Within PBEsol, SnPbSi4C5Ge [Cm] (remark: doubtful: the cell and its end members may not have kept one structure) is found to have an energy of mixing from Sn2Si4C5Ge and Pb2Si4C5Ge in the Cm structure of 41.88 meV/atom.